DFT results

We ran DFT-HSE06 on In6S2OSe6 [Imm2] and found that its calculated energy gap is 2.1 eV.
When GeBiSbTe4 [Cm] (-3.6% biaxial strain in the (100) plane, other dimensions held) is calculated with DFT (LDA), the calculated energy gap is 0.0 eV. In the lab, unstrained GeBiSbTe4 (trigonal, R-3m) shows a band gap of 0.2 eV.
When C6N6O3 [P2_1] (at 2 GPa) is calculated with HISS, the calculated energy gap is 4.0 eV.
When CsO2I [C2/c] is calculated with HSEsol, the calculated energy gap is 2.8 eV.
When HfAu2 [I4/mmm] (at 9 GPa) is calculated with DFT (LDA), the calculated energy gap is 0.0 eV.
We ran HSE06+D3 on Sn2As2Se5 [P-3m1] and found that its calculated energy gap is 0.3 eV.
When BaCa3Ge4O12 [Pm] (-1.2% (100) biaxial strain) is calculated with DFT-HSE06, the calculated energy gap is 3.2 eV.
When PdTeSe [P-3m1] is calculated with r2SCAN+D3(BJ), the calculated energy gap is 0.0 eV.